Computed values

at 0 K, r2SCAN+rVV10 gives RbSeTl [R3m] a largest clamped electro-optic coefficient of 9.86 pm/V, a maximum n³r (clamped) of 135.1 pm/V and a maximum clamped electro-optic figure of merit n³r/ε (ε along the field) of 13.79 pm/V.